First-principles data

1. bare monoclinic HfO2(-111), Cl atom (bonded to Hf of the surface) of the adsorbed product of the step TiCl3* → TiCl2* + Cl* (earlier: TiCl4 dissociates at its bond to Cl), coverage 0.76 per nm²: r2SCAN+rVV10 (remark: the product may have lower forms) bond length between adsorbate Cl and surface Hf 2.50 Å, Δz above the uppermost heavy atom of the adsorbate-free surface 0.9 Å
2. the reaction Ru(C2H5)Cp(CO)2* → Ru(C2H5)Cp(CO)* + CO* on Ru(10-11): rev-vdW-DF2 (remark: this method puts whole depositions too far uphill; a bond is so stretched that an adsorbate may be little more than its pieces) reaction energy for separately adsorbed reactants and products -1.21 eV
3. gaseous YCl2Br, name: bromodichloroyttrium: G0W0@ωB97X-D3(BJ)//ωB97X-D3(BJ) (remark: not checked against measurements) electron binding energy of occupied level 1, numbered downward from the highest with degenerate levels taken together 11.1 eV, electron binding energy of occupied level 2, numbered downward from the highest with degenerate levels taken together 11.6 eV, electron binding energy of occupied level 3, numbered downward from the highest with degenerate levels taken together 11.9 eV, electron binding energy of occupied level 4, numbered downward from the highest with degenerate levels taken together 12.2 eV, electron binding energy of occupied level 5, numbered downward from the highest with degenerate levels taken together 12.6 eV, electron binding energy of occupied level 6, numbered downward from the highest with degenerate levels taken together 13.0 eV
4. clean Si(001)-2×1, with its top layer of Sb, neutral S atom on Si's site, 2.36 nm² cell: RPBE//r2SCAN+rVV10 (remark: r2SCAN+rVV10 missed its lab check; may include the trapping of the dopant's carrier) fourth-layer segregation energy under a dimer row, referenced to the ninth layer, negative if favourable 0.11 eV, E(layer 6) − E(layer 9) -0.03 eV
5. gas-phase dissociative ionization e⁻ + Ge(NMe2)2 → Ge(NMe2) + NMe2⁺ (rearranged) + 2 e⁻: B2GP-PLYP-D3(BJ)//ωB97X-D3(BJ) (remark: not checked against measurements) thermodynamic energy threshold E$_{thr}$ at 0 K 8.66 eV
6. (101) α-cristobalite SiO$_{2}$ bearing 4.9 NH$_{2}$ groups per nm², etch step (*O)SiF3 + HF(g) + H2O(g) → *OH + H2O(g) + SiF4(g) (HF breaking the last Si-O back bond, with H2O as the proton's relay; once the site has reacted with 2 HF), 1.63 nm² surface cell: rev-vdW-DF2//r2SCAN+rVV10 (remark: r2SCAN+rVV10 missed its lab check on barriers; a higher saddle may lie on the way; a lower path may exist; the saddle covers only a later part of the step; the surface is metastable, as it has a lower form) ΔE‡ measured from the separated reactants -0.39 eV
7. tungsten disulphide, S primary knock-on atom (PKA), 2H polytype, bonded to 3 W, 168-atom cell at 0 K, r2SCAN+rVV10 lattice, recoil about 3° off [11$\bar{2}$0] and 47° from a bonded neighbour, impact parameter 0.2 Å to the S atom 3.2 Å ahead: r2SCAN molecular dynamics maximum PKA displacement at a recoil energy of 6.91 eV 1.29 Å, maximum PKA displacement at a recoil energy of 9.95 eV 2.07 Å, maximum PKA displacement at a recoil energy of 11.9 eV 2.67 Å, maximum PKA displacement at a recoil energy of 14.3 eV 2.92 Å, maximum PKA displacement at a recoil energy of 17.2 eV 3.86 Å, maximum PKA displacement at a recoil energy of 20.6 eV 3.91 Å
8. the reaction Mo((CH3)3CN)2(N(CH3)2)2* → Mo((CH3)3CN)2(N(CH3)2)* + N(CH3)2* on Si-terminated tetragonal MoSi2(112) precovered with 3.6 I per nm², 1.65 nm² cell: r2SCAN+rVV10//rev-vdW-DF2 (remark: the same calculation in rev-vdW-DF2 missed its lab check on clean surfaces' barriers; no saddle was found on the path) barrier along the proposed path, relative to the adsorbed reactant 1.00 eV
9. gas-phase protolysis Pt(CH3)3Cp + HBr → Pt(CH3)3Br + CpH: r2SCAN-D4//ωB97X-D3(BJ) (remark: the same calculation in ωB97M-V missed its lab check on transition metals' reaction enthalpies) ΔH of reaction at 298 K 13.2 kJ mol⁻¹
10. amorphous 2:3:1 indium-gallium-zinc oxide, In atom (bonded to 6 O; 3.69 Å from the defect) at interstitial H (charge -1; as a hydroxyl; nearest metals In at 2.6 Å, Ga at 2.8 Å, In at 2.9 Å, Ga at 3.0 Å and In at 3.1 Å): LAK on r2SCAN geometries (remark: such values missed their lab check, which had only other elements; a learned potential made the glass; metals trap two of the electrons, and in HSE06 such forms are almost never as stable as charge +1; includes a lasting rearrangement of the glass) ¹¹⁵In nuclear quadrupole coupling constant (C_Q) -103 MHz
11. first activated complex in the wet etching of the Si-N bond of silicon nitride cluster Si(OH)₃-NHSi(OH)₃ by HF₂⁻ with NH₄⁺ in water, 3 further explicit waters, etchant at 1 mol/L, its parts already together, associative path; at this point: Si-F forms: ωB97M-V/SMD//B3LYP-D4 Wiberg bond index of the Si–N bond to the leaving group 0.74, intrinsic atomic orbital (IAO) charge on the Si center 1.87 e, IAO-derived partial atomic charge on the N being displaced -1.22 e, Wiberg bond order (WBO) of the forming silicon–fluorine bond 0.20
12. HfZrO4 in Pc, N on O's site next to W on Hf's site, polar orthorhombic phase, Hf and Zr in alternate (001) planes, charge -1, spin 1, on the O site with 2 Hf and 2 Zr at a mean 2.19 Å, about C1 symmetry, nucleus: W with 1 N at 2.05 Å and 6 O at 2.06 to 2.30 Å, part of the defect and with the most spin: HSE06 Voronoi spin population of the atom 1.498 electrons, atomic s spin population ρ$_{s}$ (PAW sphere) 0.069 electrons, l = 1 component of the spin population in the atom's PAW sphere 0.005 electrons, integrated d spin density inside the atomic PAW sphere 1.424 electrons, f component of the site's PAW-sphere spin magnetisation 0.001 electrons